Simulation summary

Within r2SCAN meta-GGA, WTaS2Se2 (Cm) is found to have a calculated VBM–CBM gap of 0.00 eV. Within DFT-LDA, the (0001) surface of α-quartz SiO2 (P3221) (9.1 Å film) is found to have a VBM depth below vacuum of 8.38 eV. Experiment gives SiO2 (amorphous) an ionisation energy of 9.4 eV. ordered MgI1.25Br0.75 (Cm) was studied in PBE+D3(BJ), where its atomic volume equals 31.1 Å3/atom. The (110) surface of NbP (I41md) (4.7 Å film) was studied in GGA-PBE, where its work function equals 4.67 eV. Within GGA-PBEsol, Ni3Fe3O8 (R-3m) (remark: doubtful) is found to have a density of states N(E) averaged over approximately E_F ± 0.4 eV of 0.683 states/eV per atom, a spin polarization P close to the Fermi level of -82.36 % and a maximum local spin moment of 1.335 μ_B. Within GGA-PBE, a PtMo(100) slab (Pmma) (4.5 Å film) is found to have a work function of 5.01 eV. Within SevenNet-l3i5 (machine-learned potential), Ni2Pd3VSiGe2 (Pm) is found to have a K_0 of 175 GPa. Sn3SiGe2O12 (P2) was studied in GGA-PBE (remark: doubtful: the cell and its end members may not have kept one structure), where its ΔE_mix vs. P2 SnSiO4 and P2 SnGeO4 equals 3.330 meV atom⁻¹. a hexagonal lanthanum oxide(0001) slab (18.1 Å film) was studied in HSE06@PBE, where its EA equals 0.97 eV. In the lab, La2O3 (P-3m1) shows an electron affinity of 1.9 eV. Ta_V in NiCoV2Si2 (P-4m2) (1 in 8) was studied in PET-OMat-S (machine-learned potential), where its substitution energy equals 0.04 eV. Ir2Ca2S5O (Amm2) was studied in SevenNet-l3i5 (machine-learned potential), where its K_0 equals 68 GPa. Within HSE06@PBE, SnPbO2 (P4mm) is found to have a calculated VBM–CBM gap of 1.23 eV.